First-principles data

Sn2Pb6Se5Te3 (Pm) | r2SCAN+rVV10 (remark: doubtful) | me* 0.16 m₀
SnGe5Se2Te4 (Cm, #8), +2% strain along [001], no Poisson relaxation | DFT-PBE (remark: doubtful) | me* 0.16 m₀
1T-SnSe2 (P-3m1) | PBEsol+D3 (remark: doubtful: the gap is so narrow that the bands may be inverted) | me* 0.23 m₀ [experiment: electron mass 2.9 m_e (trigonal, density-of-states)]
rhombohedral LaGaO3 (R-3c), +1.5% uniaxial strain along [0001] | r2SCAN+D4 | me* 0.48 m₀
thallium hexachlorostannate (Fm-3m, #225), (110)-plane biaxial strain: +1.6% | DFT-PBE | me* 0.58 m₀
silver aluminium telluride (I-42d, #122), (001)-plane biaxial strain: +1.5% | DFT (LDA) | me* 0.09 m₀
PbCdTe2 (Pmn21, #31) | DFT-PBEsol (remark: doubtful) | me* 0.59 m₀
ScInGa2O6 (P-3m1) | mBJ | me* 0.43 m₀
Cs2Sr2BrCl5 (I4/mmm, #139) | DFT-PBEsol | me* 0.40 m₀
CaCdZn2O4 (Amm2, #38), (010)-plane biaxial strain: +3% | DFT-r2SCAN | me* 0.23 m₀
InGa3Al2P6 (P3m1) | PBE+D3 | me* 0.39 m₀
ScGaAl2N4 (Pm, #6), (001)-plane biaxial strain: +1.6% | DFT (LDA) | me* 0.33 m₀
Hf3GeO8 (P-4m2, #115) | DFT-PBEsol | me* 0.34 m₀
La2ScAl3O9 (P-3m1, #164) | DFT-PBE | me* 0.88 m₀
Bi2GaAlO6 (P-6m2, #187) | DFT-PBEsol | me* 0.28 m₀
SiO2 (Ama2), -2% biaxial strain in the (100) plane | DFT-PBEsol | me* 0.55 m₀ [experiment: SiO2 (amorphous): electron mass 0.5 m_e (film, tunnelling effective mass, thermally grown thin oxide, Fowler-Nordheim tunnelling)]